With CCSD(T)//ωB97X-D3(BJ), we obtain for the gas-phase dissociative ionization e⁻ + SiH(OMe)3 → SiH(OMe)2 + OCH3⁺ (rearranged) + 2 e⁻ (remark: not checked against measurements) a thermodynamic energy threshold E$_{thr}$ at 0 K of 12.45 eV.

Calculations on Si(CH$_3$)(OH) on the (110) surface of tungsten with rev-vdW-DF2 (remark: this method missed its lab check) yield a formation energy (gas-phase reference states: CH$_4$, SiH$_4$, H$_2$O, H$_2$) of -2.14 eV.